Simulation summary

Ag3Cu2NiSn2 (Pm) (+4.5% biaxial strain in the (001) plane, other dimensions held) was studied in GGA-PBEsol, where its density of states within about 0.2 eV of the Fermi level equals 0.378 states/eV per atom, its energy relative to the unstrained cell equals 42.81 meV/atom and its mean in-plane stress, positive in tension equals 8.354 GPa.
β-LiPb (Pm-3m) was studied in GGA-PBEsol, where its density of states within about 0.2 eV of the Fermi level equals 0.335 states/eV per atom, its mean Fermi velocity equals 14.26 10⁵ m/s, its shear modulus (Hill average) equals 14.49 GPa, its Young's modulus (Hill average) equals 38.36 GPa, its elastic constant C11 equals 51.09 GPa and its elastic constant C12 equals 28.89 GPa.
the platinum silicide PtSi (F-43m) was studied in GGA-PBE, where its density of states within about 0.2 eV of the Fermi level equals 0.412 states/eV per atom, its mean Fermi velocity equals 9.462 10⁵ m/s, its shear modulus (Hill average) equals 3.13 GPa, its Young's modulus (Hill average) equals 9.31 GPa and its energy relative to the Pnma structure equals 261.6 meV/atom.
Within r²SCAN, SrMnCoAs2 (I-4m2) (+1.6% biaxial strain in the (001) plane) is found to have a density of states within about 0.2 eV of the Fermi level of 0.522 states/eV per atom.